YMo6S8 (R-3) | DFT-LDA | volume 17.1 Å³/atom
SnSiGe2 (P3m1) | PET-OMat-S (machine-learned potential) (remark: without LO-TO splitting) | top optical phonon 365 cm-1
BaHfS$_3$ (I4/mcm) | DFT (PBEsol) | lowest optical phonon at the zone centre (negative if imaginary) 40.83 cm⁻¹
MoS2, sheet, on the lattice of MoSe2 | hybrid DFT (HSE06) | computed smallest direct gap 1.804 eV
SnSi$_3$O$_8$ (Immm) | PBE+D3 | mean electron mass 0.32 m_e
H$_4$AsF (P6$_3$mc) | DFT (PBE) | static permittivity 2.3
Sc$_4$AlN$_5$ (I4/mmm), +2% strain applied along the [100] axis | DFT (PBE) | lattice constant c 21.95 Å | density 4.132 g/cm³ | mean distance to the nearest neighbour 2.148 Å | shortest distance from Al to its first shell of neighbours 2.062 Å | longest distance from Al to its first shell of neighbours 2.251 Å | mean transverse strain -0.344 %
CaCdZnSb2 (P3m1), -1% biaxial strain in the (0001) plane | DFT (PBEsol) | lattice constant a 4.477 Å | lattice constant c 7.495 Å | density 5.889 g/cm³ | mean distance to the nearest neighbour 2.833 Å | shortest distance from Ca to its first shell of neighbours 3.153 Å | longest distance from Ca to its first shell of neighbours 3.187 Å
AuAg9In2 (P4/mmm), -2.4% biaxial strain in the (100) plane | MACE-MPA-0 (machine-learned potential) | energy relative to the unstrained cell 4.859 meV/atom | mean in-plane stress, positive in tension -1.898 GPa
Cd3SSeTe (P3m1) | Stillinger-Weber (force field) | shear modulus (Hill average) 27.50 GPa | Young's modulus (Hill average) 69.72 GPa | elastic constant C11 85.93 GPa | elastic constant C12 31.06 GPa | elastic constant C13 30.03 GPa | elastic constant C33 96.82 GPa
Ti3ReS4Se4 (P-6m2, #187) | PET-OMat-S (machine-learned potential) (remark: doubtful: it includes the strain energy of another functional's geometry) | energy of formation -0.82 eV/atom
Sr$_2$InTaO$_6$ (C2/m) | DFT (PBE) | shortest distance from In to another atom 2.171 Å